formula, space group, functional, result, experiment
La2Bi9SnO2Se7, #8, DFT-r2SCAN, density 7.54 g/cm³; energy above competing phases 141 meV/atom; cohesive energy 3.50 eV/atom; states at Fermi level 0.16 per eV per atom, -
Sc2HfC2Br, #194, DFT-r2SCAN, density 6.73 g/cm³; energy above competing phases -15 meV/atom; cohesive energy 6.34 eV/atom; states at Fermi level 0.22 per eV per atom, -
Ba5Pa4O15, P-3c1, DFT-r2SCAN, density 7.43 g/cm³; energy above competing phases 31 meV/atom; cohesive energy 6.86 eV/atom, -
In3Ti8O17, #12, DFT-r2SCAN, density 4.56 g/cm³; energy above competing phases 78 meV/atom; cohesive energy 6.20 eV/atom; states at Fermi level 0.17 per eV per atom, -
AgBi4S7, Cm, r²SCAN+rVV10, density 6.61 g/cm³; energy above competing phases 46 meV/atom; cohesive energy 3.26 eV/atom; states at Fermi level 0.36 per eV per atom, -
Sr2HgGe3(PO4)6, #12, r²SCANh, density 4.47 g/cm³, -
CrRuRh2InAs12, #2, DFT-r2SCAN, density 7.19 g/cm³; energy above competing phases 57 meV/atom; cohesive energy 3.73 eV/atom; states at Fermi level 0.05 per eV per atom, -
Rb2PtSn3, #189, r²SCAN+rVV10, density 5.54 g/cm³; energy above competing phases 148 meV/atom; cohesive energy 3.34 eV/atom; states at Fermi level 0.47 per eV per atom, -
PtAs2, #205, DFT-r2SCAN, density 10.56 g/cm³; cohesive energy 4.40 eV/atom, density = 10.6 g/cm³ (sperrylite)
Ca2FeTaO6, P21/c, r²SCAN+U, density 5.86 g/cm³; energy above competing phases -22 meV/atom, -
KThPa2O3N3, #12, r²SCAN+rVV10, density 8.19 g/cm³; energy above competing phases 121 meV/atom; cohesive energy 7.05 eV/atom, -
Ag15Hg2Al15O32, #12, DFT-r2SCAN, density 6.74 g/cm³; energy above competing phases 52 meV/atom; cohesive energy 4.96 eV/atom, -
TiMoN2, #166, DFT-r2SCAN, density 7.32 g/cm³; energy above competing phases 159 meV/atom; cohesive energy 6.06 eV/atom; states at Fermi level 0.50 per eV per atom, -
AlGeTe, #164, r²SCAN+rVV10, density 4.48 g/cm³; energy above competing phases -35 meV/atom; cohesive energy 3.77 eV/atom, -
BiO(HCO3), C2/m, r²SCAN+rVV10, density 6.20 g/cm³; energy above competing phases 19 meV/atom; cohesive energy 4.81 eV/atom, -
Sc3InO2, #59, DFT-r2SCAN, density 4.34 g/cm³; energy above competing phases 74 meV/atom; cohesive energy 5.66 eV/atom; states at Fermi level 0.32 per eV per atom, -
Cu5In17Se28, P1, r²SCAN+rVV10, density 5.68 g/cm³; energy above competing phases 27 meV/atom; cohesive energy 3.42 eV/atom, -
CuV2O6, #2, r²SCAN+U, density 3.93 g/cm³; energy above competing phases -6 meV/atom, -
Mg2FeO3, #164, DFT-HSE06, density 4.42 g/cm³; energy above competing phases 3 meV/atom, -
Mg4Rh7P6, #229, DFT-r2SCAN, density 6.89 g/cm³; energy above competing phases -10 meV/atom; cohesive energy 4.68 eV/atom; states at Fermi level 0.26 per eV per atom, -
CsRbKSnBS5, #2, r²SCAN+rVV10, density 3.17 g/cm³; energy above competing phases 15 meV/atom; cohesive energy 3.85 eV/atom, -
CaAlBO4, #62, DFT-r2SCAN, density 3.32 g/cm³; energy above competing phases 44 meV/atom; cohesive energy 6.43 eV/atom, -
Y7AlSi8O28, #5, PBE0, density 4.00 g/cm³, -
NiAs-type PtSn, P63/mmc, DFT-r2SCAN, density 12.84 g/cm³; cohesive energy 5.08 eV/atom; states at Fermi level 0.343 per eV per atom, "density = 13.18 g/cm³ (niggliite, nickeline group)"